Simulation summary

Crystal, Space group, Case, Functional, Remark, Result, experiment
orthorhombic Al2PtHf, No. 26, using the TiPtAl2 cell parameters, GGA-PBEsol, -, mean density of states in a window of roughly ±0.2 eV centred on EF 0.547 states/eV per atom, -
Cr8GeSi13, Cm, -, GGA-PBE, -, formation enthalpy -0.18 eV atom⁻¹, -
tetragonal Ga5CoTi, No. 123, at 6 gigapascals, GGA-PBE, -, ΔV/V0 -4.788 %, -
tetragonal Pb2SSe, No. 123, +2% strain applied along the [001] axis, WC, -, E_strain 4.465 meV atom⁻¹; longitudinal stress in uniaxial tension (+) or compression (−) 2.513 GPa, -
rhombohedral GaP, No. 166, -, GGA-PBE, -, polycrystalline longitudinal sound velocity 5.735 km/s; polycrystalline transverse sound velocity 3.473 km/s; θD from the mean sound velocity 411.1 K, "GaP (F-43m): longitudinal speed of sound = 6.33 km/s, transverse speed of sound = 3.75 km/s; GaP (zincblende, F-43m): Debye temperature = 460 K (300 K)"
Co6Zn2BN, P4/mmm, -, r²SCAN, -, mean density of states in a window of roughly ±0.2 eV centred on EF 0.498 states/eV per atom; electron spin polarization in an energy window around EF -48.89 %; largest local magnetic moment (spin contribution) 1.479 Bohr magnetons, -
rhombohedral BiLi3S3, No. 161, at 15 gigapascals, HSE03, -, calculated energy gap 2.33 eV, -
trigonal Sn2Hf4CN, No. 164, -, WC, -, formation enthalpy -1.07 eV atom⁻¹, -
AlGaO3, -, atomically thin sheet, PET-OMat-S (machine-learned potential), -, frequency of the lowest Γ-point optical mode (negative values denote imaginary frequencies) 76.08 cm^-1, -
tetragonal ZnP4, No. 92, -, GGA-PBEsol, -, formation enthalpy -0.11 eV atom⁻¹, -
rhombohedral VHfCSi, No. 160, -, GGA-PBEsol, -, volume per atom 13.3 Å3/atom, -
C15 Fe2Zr, No. 227, -, RPBE, -, mean density of states in a window of roughly ±0.2 eV centred on EF 0.670 states/eV per atom; electron spin polarization in an energy window around EF -7.51 %; largest local magnetic moment (spin contribution) 1.949 Bohr magnetons, "ordered moment = 1.56 μB (MgCu2 type, for Fe)"
rhombohedral MgPbS2, No. 160, -, DFT-LDA, -, a-axis lattice constant 4.028 Å; c-axis lattice parameter 22.98 Å; crystal density 4.561 g/cm^3; ⟨dNN⟩ 2.513 Å; minimum distance from Pb to its nearest neighbors 2.719 Å; distance from Pb to its farthest first-shell neighbor 2.719 Å, -
rhombohedral Ga2In3AsSb4, No. 160, (0001) plane strained biaxially by -0.8%, vdW-DF-cx, -, volume per atom 31.7 Å3/atom, -
Ba2SrZr3O9, P4/mmm, -, HSE, -, calculated Eg (direct) 5.016 eV, -
MoTe2, -, "sheet, -0.5% biaxial strain in its plane", CHGNet 0.3.0 (machine-learned potential), without LO-TO splitting, highest Γ-point phonon frequency 255 cm^-1, -
hexagonal ZnNaCO3F, No. 187, -, GGA-PBE, -, me* 0.42 m_e, -
SrNaIn2, Fm-3m, -1.6% uniaxial strain along [110], PET-OMat-S (machine-learned potential), -, E_strain 0.666 meV atom⁻¹; longitudinal stress in uniaxial tension (+) or compression (−) -0.430 GPa, -
AgCu2Al3, Fmm2, -0.8% biaxial strain in the (001) plane, r²SCAN, -, mean density of states in a window of roughly ±0.2 eV centred on EF 0.284 states/eV per atom; E_strain 0.956 meV atom⁻¹; average of the two in-plane principal stresses (tension taken as positive) -1.312 GPa, -
tetragonal Ti2PbSrO6, No. 99, ordered P4mm structure with 67% unlike-atom pairs, GGA-PBEsol, -, crystal density 6.679 g/cm^3; ⟨dNN⟩ 2.032 Å, -
monoclinic In2GeHfO7, No. 8, -, MACE-MPA-0 (machine-learned potential), -, volume per atom 14.6 Å3/atom, -
NaAg4Br5, C2/m, +1.6% biaxial strain in the (001) plane, GGA-PBE, doubtful, hole effective mass (harmonic mean over directions) 0.758 m_e, -
β-brass (ZnCu), -, -, optB88-vdW, -, calculated energy gap 0.00 eV, "band gap = 0 eV (metallic, no gap)"
monoclinic GeSiO4, No. 4, +0.8% strain applied along the [001] axis, mBJ, -, hole effective mass (harmonic mean over directions) 3.760 m_e, -
Ag2Se, P212121, "+1.5% biaxial strain in the (001) plane, other dimensions held", r²SCAN, -, E_strain 3.973 meV atom⁻¹; average of the two in-plane principal stresses (tension taken as positive) 2.071 GPa, -
BAl3Sb4, Pmm2, at 1.5 GPa, GGA-PBEsol, -, volume per atom 24.3 Å3/atom, -
trigonal LiNa3S4, No. 156, (0001) plane strained biaxially by +1%, GGA-PBEsol, -, out-of-plane strain normal to (0001) -0.390 %, -
InGaAsSb, Pmm2, +1.5% biaxial strain in the (001) plane, GGA-PBEsol, -, distance from As to its farthest first-shell neighbor 2.652 Å; out-of-plane strain normal to (001) -1.629 %, -
titanite-type MnSi2O5, -, -, r²SCAN, -, largest local magnetic moment (spin contribution) 4.570 Bohr magnetons, -
rhombohedral Al2PAs, No. 160, -1.5% strain applied along the [1-100] axis, PET-OMat-S (machine-learned potential), -, volume per atom 22.0 Å3/atom, -
trigonal GaAlN2, No. 156, -, PBE+SOC, -, calculated energy gap 2.76 eV, -
AuInO3, C2/c, -1% biaxial strain in the (010) plane, GGA-PBE, -, E_strain 1.968 meV atom⁻¹; average of the two in-plane principal stresses (tension taken as positive) -1.910 GPa, -